{"compound": "monoclinic Ga3AlN4", "space_group": "Pm, no. 6", "system": "at p = 4 GPa", "method": "DFT (PBEsol)", "atomic volume [Å3/atom]": 10.9}
{"compound": "CaLaPd4Ge4", "space_group": "C2/m", "system": "-1.5% uniaxial strain along [010]", "method": "DFT (PBEsol)", "atomic volume [Å3/atom]": 18.7}
{"compound": "Sc2InAlO6", "space_group": "R3", "method": "DFT-LDA", "atomic volume [Å3/atom]": 10.7}
{"compound": "monoclinic Sn6Pb2SSe5Te2", "space_group": "Pm, no. 6", "method": "r2SCAN meta-GGA", "atomic volume [Å3/atom]": 29.6}